Calculated properties

PBEsol, with HSE06's band energies predicts that wurtzite beryllium telluride has a weighted hole mobility, the mobility times the density-of-states mass to the power 3/2 of 180 cm²/(V s) and a hole mobility in the basal plane, where the crystal is tetragonal, trigonal or hexagonal of 950 cm²/(V s).